First-principles data

Crystal, Space group, Case, Theory, Remark, Result
W2Al5, P4/mbm, -, WC, -, DOS within ~0.4 eV of E_F 0.442 states/eV per atom
GePt2Y, "Pnma, orthorhombic", "aluminum incorporated on the germanium sublattice (AlGe), sublattice concentration 1/8", DFT-HSE06, -, DOS within ~0.4 eV of E_F 0.274 states/eV per atom
O32Pb2Ta15, "R-3, rhombohedral", -, LAK, -, DOS within ~0.4 eV of E_F 0.152 states/eV per atom
Cl6NbRb2, "Fm-3m, cubic", -, optB88-vdW, "doubtful: the average over energy may be far from the value at the Fermi level itself, and can even change the other way", DOS within ~0.4 eV of E_F 0.802 states/eV per atom
AsSb2Te2, "C2/m, monoclinic", -, HSE06+D3(BJ), -, DOS within ~0.4 eV of E_F 0.138 states/eV per atom
Ag5Pd6Sn, "P2/m, monoclinic", "neutral palladium antisite on the silver site (PdAg) (next to 2 Ag, 8 Pd and 2 Sn), 24-atom host supercell", DFT-HSE06, -, DOS within ~0.4 eV of E_F 0.227 states/eV per atom
Al6TiW, "C2/m, monoclinic", "neutral interstitial nitrogen atom (N_i), 24-atom host supercell", DFT-PBEsol, -, DOS within ~0.4 eV of E_F 0.358 states/eV per atom
4H-NbSe2, "P-6m2, hexagonal", "nitrogen incorporated on the selenium sublattice (NSe) (site 3 of 4), sublattice concentration 1/24", r2SCAN-L, -, DOS within ~0.4 eV of E_F 0.719 states/eV per atom
Al8Nb, "C2/m, monoclinic", middle one of the dopant pairs, LAK, -, DOS within ~0.4 eV of E_F 0.383 states/eV per atom
TiMo3S7Se, Pm, -, rVV10, -, DOS within ~0.4 eV of E_F 0.352 states/eV per atom
Al8Cu4Zr, "Immm, orthorhombic", "neutral interstitial carbon atom (C_i), 26-atom host supercell", DFT-HSE06, -, DOS within ~0.4 eV of E_F 0.252 states/eV per atom
CuMoTiZr, "F-43m, cubic", -, optB88-vdW, -, DOS within ~0.4 eV of E_F 0.779 states/eV per atom
AuCuInSn3, "P3m1, trigonal", "neutral copper-site vacancy (VCu) (next to 2 In and 6 Sn), 36-atom host supercell", DFT-HSE06, -, DOS within ~0.4 eV of E_F 0.364 states/eV per atom
Cu2GaTe4Zn, "I-42m, tetragonal", "neutral copper-site vacancy (VCu), 32-atom host supercell", BEEF-vdW, -, DOS within ~0.4 eV of E_F 0.515 states/eV per atom
AlTi8, "I4/mmm, tetragonal", "tantalum incorporated on the titanium sublattice (TaTi) (next to 2 Al and 10 Ti), sublattice concentration 1/24", DFT-PBEsol, -, DOS within ~0.4 eV of E_F 1.311 states/eV per atom
CrFeNi6, "P4/mmm, tetragonal", -, r2SCAN+rVV10, -, DOS within ~0.4 eV of E_F 0.849 states/eV per atom; near-E_F spin polarization 13.35 %; highest spin moment of any atom 3.198 Bohr magnetons
La5Pb3S, P63/mcm, "neutral Pb vacancy, 36-atom cell", DFT-HSE06, -, DOS within ~0.4 eV of E_F 0.634 states/eV per atom
Hf2MgNi9, "C2/m, monoclinic", "copper incorporated on the nickel sublattice (CuNi) (site 2 of 3), sublattice concentration 1/27", DFT-PBEsol, -, DOS within ~0.4 eV of E_F 1.009 states/eV per atom; highest spin moment of any atom 0.000 Bohr magnetons
Bi2O2Te, I4/mmm, "Ru substituting for Bi, 1 in 10", DFT-HSE06, -, DOS within ~0.4 eV of E_F 0.098 states/eV per atom; near-E_F spin polarization 95.56 %; M_tot per cell 1 Bohr magnetons; highest spin moment of any atom 1.194 Bohr magnetons
Ba2MgPd4Sb3, "P-4m2, tetragonal", -, DFT-HSE06, -, DOS within ~0.4 eV of E_F 0.368 states/eV per atom
MgSrZn, "P31m, trigonal", -, TASK, -, DOS within ~0.4 eV of E_F 0.699 states/eV per atom
FeIr6Pt, "P4/mmm, tetragonal", "neutral platinum-site vacancy (VPt), 32-atom host supercell", HISS, -, DOS within ~0.4 eV of E_F 0.651 states/eV per atom; highest spin moment of any atom 3.783 Bohr magnetons
Co2Fe3Rh, "P4/mmm, tetragonal", "neutral rhodium-site vacancy (VRh), 24-atom host supercell", DFT-r2SCAN, -, DOS within ~0.4 eV of E_F 0.481 states/eV per atom; near-E_F spin polarization -44.18 %; M_tot per cell 54.64 Bohr magnetons; highest spin moment of any atom 3.277 Bohr magnetons
Co5Ni3Si4, "Pm, monoclinic", "antimony incorporated on the silicon sublattice (SbSi) (site 4 of 4), sublattice concentration 1/8", DFT (LDA), -, DOS within ~0.4 eV of E_F 0.843 states/eV per atom